Calculated properties

At the PBEsol level, neutral Te_Se (site 2 of 2) in tetragonal Cd4Se3Te in P-4m2, tetragonal (supercell size: 32 atoms, reference: pure elements) shows an energy of formation of 0.45 eV.
At the PBEsol level, a neutral Fe vacancy (8-fold site) in GdFe5 in P6/mmm (36-atom cell, Fe-rich) shows an energy of formation of 2.32 eV.
According to HSE12, monoclinic Ca2Au3Sn2 in C2/m, monoclinic has a near-Fermi-level density of states (DOS, window half-width ≈ 0.4 eV) of 0.249 states/eV per atom.
According to r2SCAN+SOC, Mg4ZrNb3N8 in R-3m has a near-Fermi-level density of states (DOS, window half-width ≈ 0.4 eV) of 0.273 states/eV per atom.
At the PBEsol level, rhombohedral Ga3Al4P7 in R3, rhombohedral shows a calculated widest band gap in the vicinity of the Fermi level of 1.473 eV and a calculated HOMO-LUMO gap of 1.473 eV.
According to DSH, Na_La (site 1 of 2) in α-La2W2O9 (1 out of 4) has a calculated HOMO-LUMO gap of 3.983 eV, a M_tot per cell of 0.000 Bohr magnetons and a maximum local spin moment of 0.856 Bohr magnetons.
According to r2SCAN, Ir_Pd (6-fold site) in trigonal Pd2TlSe3 in P-3m1, trigonal (1 out of 12) (remark: doubtful: two programs disagree under PBEsol) has a lattice constant a of 7.447 Å, a unit-cell parameter c of 5.787 Å and a relative change in mean atomic volume of -2.267 %.
At the LDA level, the (010) surface of In3NP2 in Imm2 (11.9 Å film) (remark: doubtful: it includes the strain energy of another functional's geometry) shows a surface energy σ of 0.81 J/m^2.
At the PET-OMat-S (machine-learned potential) level, the (001) surface of MnP-type NiSi in Pnma (8.3 Å film) shows a surface energy σ of 1.81 J/m^2.
At the MACE-MPA-0 (machine-learned potential) level, Cs substituting for K in KNaCd2Sb2 in P-3m1 (1 in 4) shows an energy of substitution of -0.01 eV.
At the GAM level, Zr2TiIn in P4/mmm shows a near-Fermi-level density of states (DOS, window half-width ≈ 0.4 eV) of 1.185 states/eV per atom.
At the BEEF-vdW level, Ta_Hf in tetragonal HfMoGa6 in P4/mmm, tetragonal (1 out of 4) (remark: doubtful: it includes the strain energy of another functional's geometry) shows an energy of substitution of 0.92 eV.
According to r2SCAN, a two-dimensional (2D) nanosheet of hexagonal VSe2 in P63/mmc, hexagonal (2-layer) has a magnetic moment of 0.35 Bohr magnetons per atom.
According to r2SCAN, monoclinic In3Ga2AlAs6 in C2, monoclinic has a lattice constant a of 13.21 Å, a lattice parameter b of 5.869 Å, a unit-cell parameter c of 8.342 Å and a conventional unit-cell parameter β of 108.8 deg.
At the LDA level, rhombohedral AgAlSe2 (10-10) in R-3m, rhombohedral (5.4 Å thick film) shows a workfunction of 5.14 eV.
At the r2SCAN level, rhombohedral TiVO3 in R3c, rhombohedral shows a maximum local spin moment of 2.128 Bohr magnetons.
At the HISS level, HfZrTi3N5 in I4mm shows a near-Fermi-level density of states (DOS, window half-width ≈ 0.4 eV) of 0.327 states/eV per atom.
At the r2SCAN level, a neutral Ni-on-Ti antisite in HfTiMoNi in F-43m (32-atom cell) shows a near-Fermi-level density of states (DOS, window half-width ≈ 0.4 eV) of 0.702 states/eV per atom.
At the PBEsol+SOC level, neutral V_Mn in orthorhombic Mg3MnO4 in Cmmm, orthorhombic (32 atoms per supercell) shows a M_tot per cell of 4.969 Bohr magnetons, a maximum local spin moment of 4.306 Bohr magnetons and a magnitude of the largest atomic orbital magnetic moment of 0.028 Bohr magnetons.
At the r2SCAN level, Pb_Ti (8-fold site) in hexagonal Ti5Sn3 in P63/mcm, hexagonal (1 out of 20) shows a near-Fermi-level density of states (DOS, window half-width ≈ 0.4 eV) of 0.867 states/eV per atom.
At the SG4 level, As substituting for S (next to 2 In, 3 Na and 1 Tl) in Na2TlInS4 in P2/m (1 in 16) shows an energy of substitution of 2.31 eV.
At the SCAN+rVV10 level, monoclinic Rh3Sn4 (100) in C2/m, monoclinic (6.3 Å thick film) (remark: doubtful) shows a workfunction of 4.33 eV.
At the PBEsol level, AuSnAs in P3m1 shows a near-Fermi-level density of states (DOS, window half-width ≈ 0.4 eV) of 0.516 states/eV per atom.
At the LDA level, Ge_Bi in trigonal CaMg2AsBi in P3m1, trigonal (1 out of 9) shows a calculated widest band gap in the vicinity of the Fermi level of 0.462 eV and a calculated HOMO-LUMO gap of 0.000 eV.
At the r2SCAN50 level, monoclinic WMo3S2Se6 in Pm, monoclinic shows a calculated widest band gap in the vicinity of the Fermi level of 2.953 eV and a calculated HOMO-LUMO gap of 2.953 eV.
At the PBEsol level, Sb_Se in monoclinic NaAlSe2 in C2/c, monoclinic (1 out of 16) shows a M_tot per cell of 0.999 Bohr magnetons and a maximum local spin moment of 0.255 Bohr magnetons.
At the WC level, tetragonal NbAu4 (100) in I4/m, tetragonal (9.6 Å thick film) shows a near-Fermi-level density of states (DOS, window half-width ≈ 0.2 eV) of 0.771 states/eV per atom.
According to r2SCAN+SOC, MgSiO3 perovskite has a calculated widest band gap in the vicinity of the Fermi level of 6.967 eV and a calculated HOMO-LUMO gap of 6.967 eV. As measured, MgSiO3 (enstatite, Pbca) has a band gap of 8.8 eV (300 K, normal-incidence specular reflectance).
According to r2SCAN, N_O (next to 1 Fe) in orthorhombic K2NaFeO3 in Cmme, orthorhombic (1 out of 12) has an energy of substitution of 4.43 eV.
According to HSE06+D3(BJ), neutral V_S (site 4 of 6) in monoclinic NbW3S6Te2 in Cm, monoclinic (24 atoms per supercell) has a near-Fermi-level density of states (DOS, window half-width ≈ 0.4 eV) of 0.262 states/eV per atom.
According to PET-OMat-S (machine-learned potential), In_Pb in hexagonal Zr5Pb3Sb in P63/mcm, hexagonal (1 out of 12) has an energy of substitution of 0.01 eV.
At the r2SCAN+SOC level, the (100) surface of Ta2Ni3 in P4/nmm (9.4 Å film) (remark: doubtful: it includes the strain energy of another functional's geometry) shows a surface energy σ of 3.14 J/m^2.